Calculated properties

gaseous ZnMe(iPr), name: isopropyl(methyl)zinc
functional: binary-encounter-Bethe (BEB) theory on G0W0 levels//ωB97X-D3(BJ)
remark: not checked against measurements
electron energy at the peak of the ionization cross section: 76 eV